Simulation summary

| Compound | Symmetry | Method | Remark | Energy of mixing ΔE_mix (reference states: CaLaAgTe₃ and SrLaAgTe₃, both in space group P21/m) [meV atom⁻¹] |
|---|---|---|---|---|
| ordered Sr₀.₅Ca₀.₅LaAgTe₃ | Pm | WC | doubtful: it includes the strain energy of another functional's geometry | 2.382 |